{"formula": "Y2GaInN4", "sg": "I-4m2", "xc": "DFT-PBEsol", "volume per atom [Å³/atom]": 13.0}
{"formula": "Pt3Ir5Mo7W", "sg": "Pm, monoclinic", "case": "uniaxial [001] strain of +2%", "xc": "r²SCAN+rVV10", "DOS within ~0.4 eV of EF [states/eV per atom]": 0.569, "elastic strain energy [meV atom⁻¹]": 8.035, "uniaxial stress σ (positive in tension) [GPa]": 8.614}
{"formula": "TiW", "sg": "Cmmm", "case": "+2% biaxial strain in the (001) plane", "xc": "DFT-PBEsol", "unit cell dimension a [Å]": 3.204, "cell parameter along the b axis [Å]": 4.609, "unit-cell parameter c [Å]": 4.305, "mass per unit volume [g/cm³]": 12.10, "average nearest-neighbour interatomic distance [Å]": 2.683, "shortest bond length from Ti to its first coordination sphere [Å]": 2.683}
{"formula": "AlNbN2", "sg": "P-3m1, trigonal", "case": "under biaxial strain of -2.4% in the (0001) plane", "xc": "DFT-PBE", "remark": "without LO-TO splitting", "highest-frequency Γ mode without LO–TO splitting [cm⁻¹]": 721}